r²SCAN gives a Ga atom (with a share of the trapped electrons; neighbours O at 1.86, 1.91 and 1.92 Å; nearest metal Zn at 2.41 Å; 1.97 Å from the defect) at an O vacancy (charge 0; the missing O was bonded to 2 In, 1 Ga and 1 Zn; nearest metals Zn at 1.7 Å, Ga at 2.0 Å, In at 2.4 Å, In at 2.6 Å and Ga at 3.2 Å) in a-In–Ga–Zn–O with cation ratio In:Ga:Zn = 4:1:1 (remark: a learned potential made the glass) a change in atomic-sphere s occupancy Δns (same atom, with the defect minus without) of 0.09.
rev-vdW-DF2 gives the dissociation of adsorbed N₂O into adsorbed NO and N on Mo(110) at an EtCp precoverage of 2.3 nm⁻² (A = 1.75 nm²) (remark: not checked against measurements; an adsorbed state may be short-lived; it may split as it lands) a reaction energy at infinite separation of the adsorbed species of -1.68 eV.
harmonic transition-state theory on optB88-vdW//rev-vdW-DF2 gives the splitting of adsorbed Al(CH₃CH(CH₂)CH₃)2I into surface-bound Al(CH₃CH(CH₂)CH₃)2 and one iodine adatom on the aluminum-terminated (110) face of Al₃Ti (remark: the same calculation in rev-vdW-DF2 missed its lab check on barriers; no saddle, as the path falls straight to the products; further bonds break past the saddle) a log10 of the forward rate constant in s⁻¹ at 200 °C of 12.3, a log10 of the forward rate constant in s⁻¹ at 300 °C of 12.3, a log10 of the forward rate constant in s⁻¹ at 400 °C of 12.3 and a log10 kb (s⁻¹ per site, unit coverages) at 300 °C of 9.8.
DD-r²SCAN predicts that the (P(C)–V(C)) defect complex in 4H-SiC (on a hexagonal C lattice site and a quasi-cubic C lattice site, respectively, total spin moment 0 μB in the +1 charge state and 1 μB in the 0 charge state) (remark: one charge is never the lowest (negative U); such values missed their lab check) has a vertical emission energy for radiative capture of an electron by the defect in charge state +1 of 0.58 eV, a vertical optical transition energy for electron ionization at q = 0 of 1.84 eV, a vertical emission energy for radiative hole capture at charge state 0 of 1.66 eV and a vertical photoionization energy for hole emission from charge state +1 of 2.92 eV.